Computed values

Formula & Symmetry & Case & Theory & Remark & A$_{iso}$(¹³C) [MHz] & b(¹³C) (where A∥ = a + 2b) [MHz] & net spin within the atom's Voronoi cell [electrons] \\
\hline
carbon (C) & Fd$\bar{3}$m, No. 227 & C vacancy adjacent to Al on a lattice site (V$_{\mathrm{C}}$–Al$_{\mathrm{C}}$), charge -1, spin 1, about D3d symmetry, nucleus: C with 4 C at 1.52 to 1.55 Å, 1.52 Å from the atom with the most spin, mean of 6 alike & PBEsol on HSE06 geometries & - & -3.31 & 0.44 & 0.001 \\
4H-carborundum & - & substitutional Pt on the Si site (Pt$_{\mathrm{Si}}$), 4H polytype, charge -2, spin 1, on the hexagonal site of Si, about C3v symmetry, nucleus: C with 4 Si at 1.86 to 1.90 Å, 4.78 Å from the atom with the most spin, mean of 3 alike & PBEsol on HSE06 geometries & the ground state is unsure; a mean over unlike nuclei or directions & 2.43 & 0.29 & 0.005 \\